DFT results

[optB88-vdW//rev-vdW-DF2] reaction Co(acac)2* → Co(acac)* + acac* on Si-terminated CoSi2(111) precovered with 4.7 I per nm², 1.49 nm² cell, acac: acetylacetonate (remark: the same calculation in rev-vdW-DF2 missed its lab check on clean surfaces' barriers; getting through the layer probably has a higher barrier): barrier height from the adsorbed reactant to the transition state = 0.16 eV, TS energy vs. gas-phase reactant = -1.02 eV
[DFT-r2SCAN] V_O–H complex near the a-Al2O3/β-Ga2O3(-201) interface, within non-crystalline Al2O3, 5.0 Å from interface no. 1 (remark: one site in one model; a lower structure may be missing; not checked against measurements): binding energy (positive if bound) relative to interstitial H 5.3 Å into the amorphous Al2O3 (Fermi level at the CBM of β-Ga2O3) = 0.34 eV
[PBEsol on r2SCAN geometries] Al3Nb in #139, vacancy-assisted Zn migration, Al-site species + V_Al pair, chemical-potential range cut off by elemental precipitation or spontaneous vacancies, stability against other compounds not imposed (remark: the same calculation in r2SCAN missed its lab check; diffusion in real samples may be far faster): activation energy of diffusion with equilibrium vacancies, Nb-rich = 2.88 eV, activation energy of diffusion with equilibrium vacancies, Al-rich = 3.44 eV
[r2SCAN+rVV10] hydroxylated (001) face of monoclinic-phase HfO2 with bridge-bonded OH at an areal density of 7.6 nm⁻², band of the O-H stretch of hydrogen-bonded OH bonded to two Hf (the higher in wavenumber of 2 such; one mode per cell) at the reacting site after the step O-H* + O-HfCl3* → (O)2HfCl2* + HCl (earlier: HfCl4 binds at O-H and loses Cl as HCl; one surface proton had also moved), lateral cell size 1.1 nm² (remark: such values missed their lab check in r2SCAN+rVV10; the product may have lower forms): wave number (harmonic) = 3356 cm^-1, harmonic wavenumber ν̃ of the deuterated analogue (D instead of H) = 2444 cm^-1
[r2SCAN with HSE06 band edges] AlAs8Ga7 in #216, Mg substitutional on Al, ordered alloy, at the chemical-potential limit that minimizes the defect formation energy, μ_Mg = -1.28 eV and μ_Al = -1.19 eV referenced to the elements (remark: not checked against measurements): formation energy in the -1 charge state with the Fermi level at the valence band maximum = 1.15 eV, midgap formation energy = 0.41 eV
[HISS] GaInO4Zn in #10, Li-N pair (Li_Zn–N_O), ordered-cation cell, O site, neighbours 2 Ga + 2 Zn, d_avg = 2.03 Å, M = 2 μB (q = +2), M = 1 μB (q = +1), metastable at q = +1 (remark: one charge is never the lowest (negative U); one vibration describes it poorly; such values missed their lab check): Huang-Rhys parameter for charge state +2, from the relaxed geometry of charge state +1 = 72, effective vibrational energy ħΩ of the charge +2 state along the +2/+1 configuration coordinate = 21 meV, Huang-Rhys parameter for charge state +1, from the relaxed geometry of charge state +2 = 49, effective vibrational energy ħΩ of the charge +1 state along the +2/+1 configuration coordinate = 30 meV, emission linewidth at 0 K for electron capture by the +2 charge state = 0.45 eV
[rev-vdW-DF2//r2SCAN+rVV10] Si2N2O (amorphous, surface groups per nm²: 1.7 NH2, 3.4 OH, 3.4 NH), etch step (*NH)(*O)SiF2 + HF(g) + NH3(g) → (*NH)SiF3 + *OH + NH3(g) (HF breaking the Si-O back bond, with NH3 as the proton's relay; once the site has reacted with 1 HF), at the Si that loses its 1.62 Å bond, starting from F at 1.58 and 1.60 Å, O at 1.62 Å and N at 1.68 Å, 1.18 nm² surface cell (remark: not checked against measurements; a proton is already shared or passed in the adsorbed state; one patch of a glass that a learned potential made; one site of one small amorphous model; the surface is metastable, as it has a lower form): energy of co-adsorption of both molecules prior to reaction (exothermic negative) = -1.58 eV
[HISS] Ga on Si's site near the interface of SiO2 on Si(001) (model 3), 4-coordinated site (all O) in amorphous SiO2, 1.6 Å away from interface 2 (remark: one site in one model; shallow levels aren't counted): charge state of lowest formation energy over the whole Si band gap = -1 e